Within PBEsol on r2SCAN geometries, amorphous Ta50C25N25 with one Ta atom replaced by Al (averaged over sites) (remark: not checked against measurements; a learned potential made the glass; some hops end in hardly any well; only 1 site gave a value; sites were chosen for an easy hop of the host's atom) is found to have an activation energy of the vacancy hop relative to Ta's own (barrier difference less binding) of -1.88 eV.